Q: What does GGA-PBE give for the (010) surface of GeSiO4 (Pc) (14.3 Å film)?
A: The electron affinity is 5.16 eV.

Q: What does GGA-PBE give for the (010) IrNiSi$_2$ surface (#26) (17.9-Å-thick slab)?
A: The work function is 4.68 eV.

Task: estimate the HSE06@PBE result for the (110) zinc-blende carborundum surface (7.7 Å film with H-terminated surfaces).
Answer: theoretical band gap 3.03 eV
Experimentally, bulk SiC (3C, F-43m) has a band gap of 2.36 eV (approximate).

Q: What does revTPSS give for an Au-on-Mn substitution (Au$_{\mathrm{Mn}}$) in ilmenite-type manganese metagermanate (sublattice concentration 1/8)?
A: The net spin moment of the cell is 4 μB and the largest spin moment on one atom is 4.472 μB.

Task: estimate the rVV10 result for an isolated sheet of α-tin(II) sulfide (1L).
Answer: cleavage energy 0.54 J/m2

Task: estimate the GGA-PBEsol result for Sn3Ge4C (P-43m).
Answer: volume 23.6 Å³/atom

Task: estimate the GGA-PBE result for the (100) lithium iron arsenide surface (#129) (5.7-Å-thick slab).
Answer: work function 4.00 eV

Q: What does GGA-PBEsol give for a Pd-on-Co substitution (Pd$_{\mathrm{Co}}$) in ScZrCo$_4$ (#216) (sublattice concentration 1/16) (remark: doubtful)?
A: The lattice constant a is 6.837 Å and the change in volume per atom is 3.121 %.

Q: What does HSE06@PBE give for the (010) KAgO$_2$ surface (#14) (7.4-Å-thick slab)?
A: The theoretical band gap is 1.58 eV.

Task: estimate the GFN1-xTB (tight binding) result for CuAu-ordered Ga$_2$AsP.
Answer: volume 23.2 Å³/atom

Q: What does GGA-PBE give for a neutral lattice vacancy (V$_{\mathrm{Si}}$) (site 2 of 3) in open-framework elemental silicon (Si24) (#63) (relative to the pure elements, supercell of 36 atoms) (remark: doubtful)?
A: The formation energy is 3.84 eV.

Task: estimate the PET-OMat-S (machine-learned potential) result for the (100) Hf$_2$GaSi surface (#31) (3.7-Å-thick slab).
Answer: surface energy 1.87 J/m2

Q: What does r²SCAN give for Sr$_2$TiSnO$_6$ (#123)?
A: The density is 5.714 g/cm³, the mean distance to the nearest neighbour is 2.138 Å, the lattice constant a is 5.638 Å, the lattice constant c is 4.002 Å and the mean distance from Sr to its 12 nearest neighbours is 2.823 Å.

Task: estimate the HSE06@PBE result for Hf$_2$SnGeO$_8$ (#71).
Answer: theoretical band gap 3.84 eV

Q: What does HSE give for the (11-20) surface of wurtzite ZnSe (P63mc) (10.1 Å film)?
A: The theoretical band gap is 2.97 eV.
Experimentally, bulk ZnSe (wurtzite, P63mc) has a band gap of 2.8 eV (300 K, direct).

Q: What does GGA-PBE give for a Mn-on-Co substitution (Mn$_{\mathrm{Co}}$) in TaNbCo$_4$ (#216) (sublattice concentration 1/16)?
A: The density of states within about 0.4 eV of the Fermi level is 1.476 states/eV per atom, the spin polarisation near the Fermi level is -7.67 % and the largest spin moment on one atom is 1.706 μB.

Q: What does GGA-PBEsol give for the (11$\bar{2}$0) SiTiN$_2$ surface (#166) (4.2-Å-thick slab)?
A: The density of states within about 0.2 eV of the Fermi level is 0.522 states/eV per atom.

Q: What does HSE give for In$_4$Al$_2$B$_2$Sb$_7$As (#38) (remark: doubtful: it includes the strain energy of another functional's geometry)?
A: The energy of mixing from In2AlBSb4 and In2AlBAs4 in the Pmm2 structure is -7.334 meV/atom.

Task: estimate the GGA-PBE result for the (11-20) surface of Ga3Al2As5 (R3m) (4.1 Å film).
Answer: surface energy 0.49 J/m2

Task: estimate the MACE-MPA-0 (machine-learned potential) result for Ta2NbWCo12 (I4/mmm).
Answer: shear modulus (Hill average) 124.5 GPa, Young's modulus (Hill average) 318.1 GPa, highest zone-centre vibration of the computed cell 266.9 cm⁻¹, energy of mixing from TaNbCo6 and TaWCo6 in the P4/mmm structure -3.233 meV/atom, Poisson's ratio (Hill average) 0.278 and longitudinal speed of sound in a polycrystal 5.914 km/s

Q: What does PBE+D3(BJ) give for a P-on-S substitution (P$_{\mathrm{S}}$) in Pt$_2$SSe$_2$Te (#156) (sublattice concentration 1/4)?
A: The lattice constant a is 3.800 Å, the lattice constant c is 9.587 Å, the mean distance from the doped site to its 3 nearest neighbours is 2.465 Å and the change in volume per atom is -0.456 %.

Task: estimate the MACE-MPA-0 (machine-learned potential) result for a neutral O interstitial in Cd2SeTe (P1) (24-atom cell, from the pure elements).
Answer: formation energy -0.34 eV

Task: estimate the HSE result for K$_2$ClBr (#166).
Answer: theoretical band gap 5.69 eV

Task: estimate the rSCAN result for In$_3$GaAl$_2$N$_6$ (#8).
Answer: theoretical band gap 1.16 eV